Simulation summary

Crystal, Case, Functional, Average O–Si distance over 2 neighbors for the second of the defect's two O atoms [Å], Average distance between one of the two defect O atoms and 2 neighboring Si atoms [Å]
4H-silicon carbide, "oxygen substituting for carbon next to oxygen in an interstitial position, 0 charge state in 4H, slightly distorted from Cs to C1 symmetry", RPBE at r2SCAN's lattice, 1.629, 1.629